When the Ar–W pair (neutral atoms, isolated) (lowest electronic state found, classical scattering by the repulsive part of the potential, by centre-of-mass energy) is calculated with scalar-relativistic ωB97M-V (remark: not checked against measurements), the σMT(E = 100 eV) is 4.31 Å², the σMT(E = 300 eV) is 2.63 Å², the σMT(E = 1000 eV) is 1.41 Å² and the σMT(E = 3000 eV) is 0.726 Å². When the ligand transfer F* + SiCl2(CH3)2 → Cl* + SiFCl(CH3)2, which hands Cl to a top Ti atom (originally bonded to 4 O and 2 F) on fluorinated anatase TiO2(101) carrying 10.3 F/nm² (1.16 nm² cell) is calculated with rev-vdW-DF2//r2SCAN+rVV10 (remark: r2SCAN+rVV10 missed its lab check on barriers; includes a rearrangement after desorption), the overall activation energy with desorption included, taken as the largest climb from any state to a later one is 1.26 eV. When the reaction La(CF3)2(g) + e⁻ → La(CF3)⁺(g, rearranged) + CF3(g) + 2e⁻ is calculated with PBE0-D3(BJ)//ωB97X-D3(BJ) (remark: not checked against measurements; the neutral has a lower form), the Eth (thermochemical, 0 K) is 6.79 eV. We ran r2SCAN+rVV10 on H2S on NH2-functionalized α-cristobalite SiO2(101) (4.9 NH2 per nm²) (coverage 0.61 per nm², intact) (remark: the surface is metastable, as it has a lower form) and found that its shortest S-H···N hydrogen bond length, from adsorbate H to acceptor N is 2.23 angstrom and its largest S-H bond length change upon adsorption is 0.017 angstrom. When an In atom (bonded to 6 O; 2.89 Å from the defect) at interstitial H (charge +1; as a hydroxyl; nearest metals In at 2.5 Å, In at 2.7 Å, Ga at 2.7 Å, In at 2.8 Å and In at 2.9 Å) in amorphous In-Ga-Zn oxide (In:Ga:Zn = 10:1:1) is calculated with LAK on r2SCAN geometries (remark: such values missed their lab check, which had only other elements; a learned potential made the glass; includes a lasting rearrangement of the glass; the sign means little, as η is near 1), the ¹¹⁵In quadrupole coupling C_Q (eQV_zz/h) is 130 MHz. We ran r2SCAN+rVV10 on dysprosium-doped AlN, hexagonal BN-like polymorph with planarity enforced, 16.7% cation-site doping (stress-free, one quasi-random Al40Dy8N48 cell) (remark: not checked against measurements) and found that its a-axis lattice constant is 3.397 angstrom and its c is 4.392 angstrom. When gaseous GeN (name: germanium mononitride) is calculated with ωB97X-D3(BJ), the ZPVE is 0.057 eV and the ωe is 917 1/cm. When Be-substituted wurtzite GaN, 12.5% on cation sites, with 4.17% of N sites vacant to compensate (stress-free, one quasi-random Ga42Be6N46 cell) is calculated with HSE06 (remark: not checked against measurements), the stiffened longitudinal acoustic velocity along c is 8.13 km/s. We ran RPBE at r2SCAN's lattice on the F_{O}–Cu_{Zn} center in wurtzite ZnO (charge +1, Cs symmetry, local vibrational mode: the highest of 2, in a phonon gap) (remark: its lab check passed, but had no case like this) and found that its harmonic wavenumber is 299 1/cm. We ran HSE06 on a vacancy of O next to interstitial H in HfZrO4 (Pc) (an ordered alloy, in its lowest form at each charge) (remark: not checked against measurements) and found that its ΔE_form at ε_vol = -1.5% (hydrostatic), q = -1, EF at VBM is 15 meV, its ΔE_form at ε_vol = +1.5% (hydrostatic), q = -1, EF at VBM is -13 meV, its ΔE_form (-2% biaxial strain, (001) plane, q = -1, EF at VBM) is 52 meV, its ΔE_form (+2% biaxial strain, (001) plane, q = -1, EF at VBM) is -104 meV, its change in defect formation energy at -1% strain under uniaxial stress along [100], charge state -1, Fermi level at the VBM is -14 meV and its change in defect formation energy at +1% strain under uniaxial stress along [100], charge state -1, Fermi level at the VBM is 3 meV. When Pd2Si (No. 189) (0.2 at.% excess Pd) is calculated with RPBE + dilute-defect thermodynamics (remark: the same calculation in r2SCAN missed its lab check on diffusion in compounds; may not be converged with the cell's size; the crystal distorts easily, so it may depend on the cell), the apparent c-axis diffusion activation energy at 300 °C, Pd antisite–vacancy complex mechanism, formation plus migration is 0.58 eV. When an O atom (bonded to 2 Ga and 1 Zn; 3.45 Å from the defect) at an O vacancy holding one H (charge +1; as H on metal; the missing O was bonded to 2 In and 1 Zn; nearest metals Zn at 1.9 Å, In at 2.1 Å, In at 2.3 Å, Ga at 3.2 Å and Ga at 3.3 Å) in a-InGaZnO4 cooled at a rate of 270 × 10¹² K/s is calculated with LAK on r2SCAN geometries (remark: such values missed their lab check; a learned potential made the glass), the ¹⁷O quadrupolar coupling constant C_Q is 5.19 MHz. When the Va_{Si}–Va_{Si} center in diamond cubic Si (charge +1, spin 1/2, about C2h symmetry, nucleus: Si with 3 Si at 2.36 to 2.44 Å, 3.7 Å from the atom with the most spin, mean of 4 alike) is calculated with PBEsol on HSE06 geometries (remark: the ground state is unsure; not the lowest state that a search found; the isotropic part lacks core polarization), the ²⁹Si isotropic hyperfine coupling constant is -26.4 MHz and the anisotropic ²⁹Si hyperfine constant b (A∥ = a + 2b) is 0.71 MHz. We ran HSE06 on r2SCAN geometries on a Zn atom (bonded to 5 O; to 4 O without the defect; 3.60 Å from the defect) at interstitial H (charge -1; as H on metal; nearest metals In at 1.7 Å, In at 2.1 Å, In at 3.1 Å, Ga at 3.2 Å and Ga at 3.4 Å) in amorphous In-Ga-Zn oxide (In:Ga:Zn = 4:1:1) (remark: such values missed their lab check; a learned potential made the glass; usually not the lowest form at this charge; the sign means little, as η is near 1) and found that its electric quadrupole interaction constant C_Q(⁶⁷Zn) is -24.7 MHz. When Al-substituted 3C-SiC (F-43m, 0.926% of the C sublattice, dopant concentration 4.5×10²⁰ cm⁻³) (periodic array of neutral dopants, at the undoped r2SCAN lattice, no spin-orbit coupling) is calculated with TASK on r2SCAN geometries (remark: not checked against measurements), the Al contribution to the conduction band minimum is 1.0 % and the energy of the minority-spin conduction band edge relative to the majority-spin edge is 0.009 eV. When Ni3Sb (No. 59) ((011) top surface, current along [100], single crystal with fully diffuse surfaces, with the a axis shorter than b) is calculated with r2SCAN + a Boltzmann size-effect model (remark: not checked against measurements; its bulk resistivity comes from a calculation that missed its lab check), the electrical resistivity as a 5 nm thin film at 295 K is 14.5 uOhm cm, the electrical resistivity as a 10 nm thin film at 295 K is 11.6 uOhm cm and the electrical resistivity as a 20 nm thin film at 295 K is 10.1 uOhm cm. When a free-standing (001) slab of tetragonal (P42/nmc) HfO2 with 4 cation layers (indexed on a 3.6 × 3.6 × 5.2 Å cell, bare) is calculated with HSE06 on r2SCAN+rVV10 geometries (remark: not checked against measurements; it may have no barrier to the lower form; only metastable; the k-mesh can miss a band edge), the ionization energy averaged over both surfaces is 8.42 eV, the mean electron affinity of the two faces is 3.03 eV and the calculated bandgap energy (counting any surface states) is 5.4 eV. When the gas-phase reaction RuO4 → RuO3 + O is calculated with ωB97M(2)//PBE0-D3(BJ) (remark: not checked against measurements), the reaction enthalpy ΔrH at T = 298 K is 395.5 kJ/mol. When interstitial O in amorphous In-Ga-Zn-O with an In:Ga:Zn atomic ratio of 2:1:2 (at a site where it rests at charge 0 as a peroxide ion, with O bonded to Ga at 1.98 Å, In at 2.24 Å, and O bonded to Zn at 1.95 Å, Zn at 1.99 Å) is calculated with r²SCAN (remark: a learned potential made the glass; not checked against measurements, and a related check on crystals missed; a single hole may be bound too weakly; one site in one model; a lower form of another sort isn't counted; the holes would rather be in the valence band), the correlation energy U including structural relaxation is -0.89 eV. When a Zn atom (bonded to 4 O at 1.96 to 2.10 Å) (the lower in coupling of 2 such) in amorphous In-Zn oxide (In:Zn = 1:3) (defect-free, quenched sample 4) is calculated with HSE06 on r2SCAN geometries (remark: such values missed their lab check; a learned potential made the glass), the electric quadrupole interaction constant C_Q(⁶⁷Zn) is 16.4 MHz. When the point defect Ti_{Pt} in PtSi (No. 62) is calculated with RPBE (remark: not checked against measurements; the crystal distorts easily, so it may depend on the cell), the defect formation energy relative to the lowest-energy Ti site at the Pt-rich limit where a native defect becomes spontaneous is 0.00 eV, the defect formation energy relative to the lowest-energy Ti site at the Si-rich limit where a native defect becomes spontaneous is 0.00 eV and the ΔEf relative to the most stable Ti site (midpoint chemical potentials) is 0.00 eV. We ran PBE0-D3(BJ)//ωB97X-D3(BJ) on the gas-phase ion-pair formation e⁻ + GeF(dmamp) → Ge(dmamp)⁺ + F⁻ + e⁻ (dmamp: 1-dimethylamino-2-methyl-2-propoxo) (remark: not checked against measurements) and found that its Eth (thermochemical, 0 K) is 7.52 eV. We ran RPBE on the Σ3 (111)[1-10] symmetric tilt grain boundary in CsCl-type IrAl (remark: not checked against measurements) and found that its interfacial work of separation is 2.93 J/m². We ran PBEsol on r2SCAN+rVV10 geometries on an anatase cell of 12 TiO2 units in which yttrium replaces 2 of the titanium atoms and 1 oxygen atom is missing (lowest arrangement found, stress-free, space group P1, the ideal anatase cell's axes a ≤ b) (remark: this method missed its lab check) and found that its high-frequency dielectric constant along a is 5.84, its optical dielectric constant along the b axis is 5.33 and its electronic (ion-clamped) permittivity along c is 5.36.